Simulation summary

a regular Si atom (as a self-trapping site) near the interface of HfO2/SiO2 on Si(001) (interface 4 (bottom Si(001) face against a-SiO<sub>2</sub>), d = 2.5 Å into the SiO<sub>2</sub>, site bonded to 4 O atoms) was studied in HSE06 (remark: one site in one model; shallow levels aren't counted), where its charge state stable for all Fermi levels in the Si band gap equals 0.00 e.

Within r²SCAN on HSE06 geometries, the complex formed by a tungsten dopant on a hafnium site and an oxygen vacancy in baddeleyite-type HfO<sub>2</sub> (charge +1, spin 1/2, on the O site with 4 Hf at a mean 2.20 Å, about C1 symmetry, nucleus: Hf with 7 O at 2.04 to 2.23 Å, 3.38 Å from the atom with the most spin) is found to have a ∫(ρ↑ − ρ↓) dV over the atom's Voronoi cell of 0.009 electrons.